DFT results

| Compound | System | Method | Remark | Result |
|---|---|---|---|---|
| hydroxylated monoclinic HfO2(-111), with 2.3 terminal OH and 2.3 bridging OH per nm² | C atom (in C3H7AlO; bonded to 3 H and C; one of 2 alike) of the adsorbed product of the step O-H* + O-AlMe(OiPr)* → (O)2Al(OiPr)* + CH4 (earlier: AlMe2(OiPr) monomer binds at O-H and loses Me as CH4), coverage 0.76 per nm² | r2SCAN on r2SCAN+rVV10 geometries | the product may have lower forms | net Bader charge of the carbon atom in the ground state 0.06 e; Bader charge on C in the core-hole state, including the charge of the hole -1.08 e; ΔN$_{Bader}$ of the adsorbate (core-hole state minus ground state, overestimates charge transfer) 0.10; range of initial-state C 1s core-level shifts among like atoms (max − min) 0.16 eV |
| theta-Al$_2$O$_3$ | F–Mg complex (F$_{O}$–Mg$_{Al}$), charge -1, spin 1/2, on the O site with 3 Al at a mean 1.83 Å and the Al site with 6 O at a mean 1.93 Å, about C1 symmetry, nucleus: F with 2 Al at 1.85 to 1.89 Å and 1 Mg at 2.14 Å, part of the defect, 1.89 Å from the atom with the most spin | HSE06 hybrid DFT | this charge is never the stable one; in a test radical the isotropic part was over 25% off the all-electron value | ¹⁹F hyperfine A-tensor eigenvalue with the smallest absolute value 1062 MHz; principal fluorine-19 hyperfine coupling of intermediate magnitude 1067 MHz; ¹⁹F hyperfine A-tensor eigenvalue with the largest absolute value 1227 MHz; core-electron contribution A$_{1c}$ to the ¹⁹F Fermi contact term -12.7 MHz |
| clean Ta(110) | surface Ta atom (bonded to H and 10 Ta, and to Si of the adsorbate; 0.1 Å above the adsorbate-free surface's top heavy atom) beside the adsorbed product of the step SiH2Cl* → SiH2* + Cl* (earlier: SiH2Cl2 dissociates at its bond to Cl), 0.81 nm⁻² coverage | RPBE ΔSCF on r2SCAN+rVV10 geometries | its lab check passed, but had no case like this; the product may have lower forms | Ta 4f7/2 binding energy (referenced to the Fermi level, calibrated to one measured line) 21.94 eV; ΔE$_B$(Ta 4f7/2) relative to the substrate line 0.37 eV |
| amorphous-state AlF$_3$ | ligand transfer F* + AlH(CH3)2 → H* + AlF(CH3)2, which hands H to a top Al atom (originally bonded to 5 F), surface area of 1.39 nm² per cell | transition-state theory on rev-vdW-DF2//r2SCAN+rVV10 | r2SCAN+rVV10 missed its lab check on barriers; a higher saddle may lie on the way; one site of one small amorphous model; the barrier may be largely the molecule's release from another site; the products lie above the transition state | log10 of the surface reaction rate constant in s⁻¹ at 150 °C, from the adsorbed state 3.4; log10 of the surface reaction rate constant in s⁻¹ at 250 °C, from the adsorbed state 5.2; log10 of the surface reaction rate constant in s⁻¹ at 350 °C, from the adsorbed state 6.5 |
| bare Co(0001) | surface Co atom (bonded to 9 Co, and to I of the adsorbate; 0.1 Å above the adsorbate-free surface's top heavy atom; one of 2 alike) beside intact adsorbed EtI, coverage 1.19 per nm² | r2SCAN ΔSCF on r2SCAN+rVV10 geometries | its lab check passed, but had no case like this; at best metastable, as a reacted form is lower; about the mean of a spin-split line | ΔE$_B$(Co 2p3/2) relative to the substrate line -0.14 eV; initial-state Co 2p3/2 chemical shift referenced to the substrate signal -0.20 eV; Co 2p3/2 final-state shift vs. the substrate line 0.06 eV |
| a free-standing (0001) film of 6 cation layers cut from wurtzite (P63mc) ZnO | 2×2 cell, with 2 × (OH⁻ added on the positive face and H⁺ added on the negative face) per 36 Å² cell | r2SCAN+rVV10 | not checked against measurements; sensitive to the arrangement of H; the k-mesh can miss a band edge | ionization potential of the positively poled surface 4.25 eV; ionization energy of the negative polar surface 4.78 eV; electron affinity of the positive polar surface 2.92 eV; EA of the negatively polarized surface 3.45 eV; calculated band gap E$_g$ (counting any surface states) 1.34 eV |
| the aqueous cleavage of the Si-Br bond of Si(SiH3)3-Br (a cluster model of silicon after a halogen's etch) by HF2⁻ | no further explicit waters, etchant at 1 mol/L, associative path | PBE0-D3(BJ)/SMD//B3LYP-D4 | this method missed its lab check; no saddle was found, so a constrained structure stands in for it; with so few waters the separated reactants lie too high, so the etchant seems too reactive | Gibbs free energy of the first transition state (Si-F bond formation and H transfer) relative to the separated reactants at 25 °C 31.1 kJ/mol; relative free energy of TS2 at 25 °C (Si-Br cleavage, separated reactants taken as zero) -17.2 kJ/mol |
| transition state of the gas-phase ligand exchange NbCp(CO)4 + AlCl3 → NbCl(CO)4 + AlCpCl2 | singlet PES, step 1/2 | ωB97X-D3(BJ) | - | imaginary frequency ν‡ (absolute value) 104 cm-1; Hirshfeld fragment charge (first reactant) 0.26 e |